First-principles data

ZrTaV2Ge2 (P4mm) by DFT-PBEsol -> electronic DOS in a window of about ±0.4 eV centered on the Fermi energy 0.500 states/eV per atom
Cd4ZnSSe4 (R3m) by DFT (LDA) -> computed bandgap energy 0.33 eV